Calculated properties

- MnTaB3 (Cmcm), (010) face: DFT-r2SCAN (remark: on (010), O next to Mn, H to B and Mn) barrier to splitting adsorbed H2O in r2SCAN 0.79 eV, barrier to splitting gaseous H2O in r2SCAN 0.29 eV, transition-state energy for splitting H2O in r2SCAN 0.292 eV
- GaFeMn (Pnma), (210) face: DFT-r2SCAN (remark: on (210), O next to Mn, H to Fe) barrier to splitting adsorbed H2O in r2SCAN 0.56 eV, barrier to splitting gaseous H2O in r2SCAN 0.03 eV, transition-state energy for splitting H2O in r2SCAN 0.028 eV
- CaCu3MnRu3O12 (R-3), (10-11) surface: DFT-r2SCAN (remark: on the first side of (10−11), O next to Mn, H to Cu and O) barrier to splitting adsorbed H2O in r2SCAN 0.04 eV, transition-state energy for splitting H2O in r2SCAN -0.91 eV
- MgZr6N (P-1), (12-1) surface: DFT-r2SCAN (remark: on (12−1), next to Zr) barrier to splitting adsorbed H2O in r2SCAN 0.21 eV, transition-state energy for splitting H2O in r2SCAN -0.726 eV, energy of H2O's fragments side by side in r2SCAN -3.31 eV